Calculated properties

The (100) surface plane of copper iridium sulfide CuIrS<sub>2</sub> (P2/m, no. 10) (thickness t = 11.8 Å) was studied in HSE06, where its electron affinity equals 2.83 eV. Tellurium-site polonium (Po<sub>Te</sub>) in a sheet of TeSe<sub>2</sub> (1 out of 12) was studied in WC (remark: doubtful: the cells may differ in a second way, such as a distortion that only some of them made, so their differences needn't come from the stated change), where its electron affinity equals 3.94 eV. The (001) surface of ZrS2 (Fd-3m) (12.9 Å film) was studied in r2SCAN+SOC, where its electron affinity equals 5.25 eV. Within PBEsol, the neutral tellurium vacancy (V<sub>Te</sub>) (site 3 of 5) in a sheet of Bi<sub>2</sub>Sb<sub>2</sub>STe<sub>5</sub> (simulation box of 20 atoms) (remark: doubtful) is found to have an electron affinity of 4.41 eV. Within HSE06, tellurium-site vanadium in a sheet of Ti<sub>2</sub>TeSe<sub>6</sub> (1 out of 5) (remark: doubtful) is found to have an electron affinity of 5.39 eV. Within HSE06, the (11-20) surface plane of cesium iron fluoride Cs<sub>2</sub>FeF<sub>6</sub> (P-3m1, no. 164) (thickness t = 6.1 Å) is found to have an electron affinity of 4.96 eV. PtBaTeO<sub>6</sub>(11-20) surface (P312, no. 149) (thickness t = 5.3 Å) was studied in HSE06 (remark: doubtful: the cells may differ in a second way, such as a distortion that only some of them made, so their differences needn't come from the stated change), where its electron affinity equals 5.36 eV. A 2D sheet of BiSF (P3m1, no. 156) (3-layer stack) was studied in HSE06+D3 (remark: doubtful), where its electron affinity equals 6.48 eV. CdCu<sub>2</sub>GeSTe<sub>3</sub>(010) surface (Cm, no. 8) (thickness t = 12.7 Å) was studied in HSE06, where its electron affinity equals 4.30 eV. ZnCd<sub>4</sub>STe<sub>4</sub>(11-20) surface (R3m, no. 160) (thickness t = 4.4 Å) was studied in r²SCAN, where its electron affinity equals 3.28 eV. A 2D sheet of tin arsenide SnAs was studied in HSE06, where its electron affinity equals 3.90 eV. Within HSE06+D3, a 2D sheet of Bi<sub>4</sub>Sb<sub>2</sub>Se<sub>4</sub>Te<sub>5</sub> (Cm, no. 8) (1L) (remark: doubtful) is found to have an electron affinity of 4.47 eV. A (100) film of SrO2 (about 10 Å thick, with S for the outermost O) was studied in HSE06, where its electron affinity equals 2.70 eV. The (100) surface plane of sodium oxide NaO (Immm, no. 71) (thickness t = 12.5 Å) was studied in HSEsol, where its electron affinity equals 0.97 eV. A (11-20)-oriented film of strontium bismuth iodide Sr<sub>2</sub>BiI (about 10 Å thick, orientation given in the ordered crystal's axes, with antimony in place of the outermost bismuth) was studied in HSE06, where its electron affinity equals 2.46 eV. Within r²SCAN, the (010) surface plane of magnesium zinc oxide MgZn<sub>2</sub>O<sub>3</sub> (Cc, no. 9) (thickness t = 9.6 Å) is found to have an electron affinity of 3.50 eV. Within PBEsol, the (11-20) surface of Al4NP3 (R3m) (5.5 Å film) is found to have an electron affinity of 4.88 eV. Within HSE06, the (110) surface plane of indium gallium aluminum selenide In<sub>2</sub>GaAlSe<sub>6</sub> (C2/c, no. 15) (thickness t = 8.7 Å) is found to have an electron affinity of 4.14 eV. Ag<sub>2</sub>GeS<sub>3</sub>(010) surface (Cc, no. 9) (thickness t = 6.0 Å) was studied in PBEsol, where its electron affinity equals 4.94 eV. A 2D sheet of gold indium telluride AuInTe<sub>2</sub> (Pccm, no. 49) (1L) was studied in LDA, where its electron affinity equals 3.64 eV. BeSrSbH(11-20) surface (P3m1, no. 156) (thickness t = 12.6 Å) was studied in LDA, where its electron affinity equals 3.40 eV. Within PBEsol, a (100)-oriented film of magnesium tantalum nitride Mg<sub>2</sub>TaN<sub>3</sub> (thickness ≈ 10 Å, indexed as {11-20} in the underlying hexagonal cell, Cd substituted for the outermost Mg) is found to have an electron affinity of 3.52 eV. Within HSE06, ordered ZnS<sub>0.4</sub>Te<sub>0.6</sub>(100) surface (I-4m2, no. 119) (thickness t = 4.1 Å) is found to have an electron affinity of 3.06 eV. Within HSE06, the (10-10) surface plane of lithium lanthanum arsenide Li<sub>3</sub>LaAs<sub>2</sub> (P-3m1, no. 164) (thickness t = 18.7 Å) is found to have an electron affinity of 3.53 eV.